cubic Fe₂WSi (Fm3̄m)
functional: r2SCAN meta-GGA
formation energy: -0.02 eV per atom

monoclinic Ca₂CoTaO₆ (P2₁/m)
functional: r²SCAN+U
density: 5.95 g/cm³
energy above competing phases: 37 meV/atom